First-principles data

formula, space group, functional, result, expt.
VTaC, "P3m1, No. 156", DFT-r2SCAN, calculated density 10.92 g/cm3; ΔE vs. competing phases 58 meV per atom; cohesive energy Ec 7.32 eV atom⁻¹; DOS at EF 0.30 per eV per atom, -
Ti4SiN2, "Cmcm, No. 63", DFT-r2SCAN, calculated density 4.86 g/cm3; ΔE vs. competing phases 49 meV per atom; cohesive energy Ec 6.14 eV atom⁻¹; DOS at EF 0.51 per eV per atom, -
ZnAlVO5, Pnnm, DFT-r2SCAN, calculated density 3.77 g/cm3; ΔE vs. competing phases 85 meV per atom; cohesive energy Ec 5.49 eV atom⁻¹, -
HfPbS3, "Pnma, No. 62", DFT-r2SCAN, calculated density 6.59 g/cm3; ΔE vs. competing phases -14 meV per atom; cohesive energy Ec 4.97 eV atom⁻¹, "density = 6.84 g/cm³ (orthorhombic, X-ray density)"
portlandite CaO2H2, -, DFT-r2SCAN, calculated density 2.29 g/cm3; ΔE vs. competing phases -43 meV per atom; cohesive energy Ec 4.49 eV atom⁻¹, "density = 2.24 g/cm³ (293 K), cohesive energy = 2097.9 kJ/mol (298 K, standard enthalpy of atomisation)"
Sc15Rb7S18, "R-3, No. 148", DFT-PBEsol, calculated density 2.75 g/cm3; ΔE vs. competing phases 55 meV per atom; DOS at EF 0.49 per eV per atom, -
SnCd2Ni3, "Cm, No. 8", DFT-r2SCAN, calculated density 8.39 g/cm3; ΔE vs. competing phases 62 meV per atom; cohesive energy Ec 3.27 eV atom⁻¹; DOS at EF 0.41 per eV per atom, -
SnRu4Ta2Ge, "P4/mmm, No. 123", DFT-r2SCAN, calculated density 12.98 g/cm3; ΔE vs. competing phases 27 meV per atom; cohesive energy Ec 6.40 eV atom⁻¹; DOS at EF 0.44 per eV per atom, -
MgAuGa2, P-3m1, DFT-r2SCAN, calculated density 7.81 g/cm3; ΔE vs. competing phases 142 meV per atom; cohesive energy Ec 2.90 eV atom⁻¹; DOS at EF 0.39 per eV per atom, -
Y2Se3, "Ia-3, No. 206", DFT-r2SCAN, calculated density 4.73 g/cm3; ΔE vs. competing phases 17 meV per atom; cohesive energy Ec 5.35 eV atom⁻¹, Y2Se3 (Fddd): density = 5.13 g/cm³
Sc37Si30S7, Cmm2, DFT-r2SCAN, calculated density 3.25 g/cm3; ΔE vs. competing phases 44 meV per atom; cohesive energy Ec 5.25 eV atom⁻¹; DOS at EF 0.49 per eV per atom, -
InBrCl2, "Fddd, No. 70", r2SCAN+rVV10, calculated density 3.95 g/cm3; ΔE vs. competing phases 1 meV per atom; cohesive energy Ec 2.97 eV atom⁻¹, -